Calculated properties

compound & system & theory & remark & mean length of the bonds involved in the stretch [Å] & longitudinal interatomic force constant (Cartesian IFC) of the bond [eV/Å²] & band composition (share of the assigned motion) [%] \\
\hline
amorphous SiO2 with 4.1 F atoms/nm² & band of the antisymmetric Si-F stretch of F bonded to Si (one mode per cell), cell area 1.5 nm² & r2SCAN+rVV10 & one small patch, and a learned potential made the glass & 1.565 & 34.5 & 76 \\
OH/H-terminated Si(100)-(2×1) (one of each per dimer, all OH on the same side of the dimer row) & band of the N-C stretch of CH3 bonded to N (mixed with the N-C stretch of CH2 bonded to C and N; skeletal bend at Hf bonded to three N and O; the higher in wavenumber of 2 such; 2 modes per cell) at the reacting site after the step O-H* + Hf(NEtMe)4 → O-Hf(NEtMe)3* + HNEtMe, cell area 1.2 nm² & r2SCAN+rVV10 & the product may have lower forms & 1.451 & 19.9 & 26 \\